Formula	Symmetry	Case	Functional	Electron affinity (EA) [eV]
HgZn3Te4	Pmn21	(110) surface, ending in HgTe over ZnTe, from the bulk band edges	r2SCAN+rVV10	4.01
(0001) GaRhO<sub>3</sub> surface	#148	terminated by Ga over 3 O, from the bulk band edges	r2SCAN meta-GGA	3.91
(001) Ta<sub>2</sub>Co<sub>2</sub>AlSb surface	#122	terminated by half a plane of Co over Ta<sub>2</sub>AlSb, from the bulk band edges	HSE06 hybrid DFT	3.00
(010) Sr<sub>2</sub>InIrO<sub>6</sub> double perovskite surface	-	terminated by O over O, from the bulk band edges	HSE06 hybrid DFT	4.39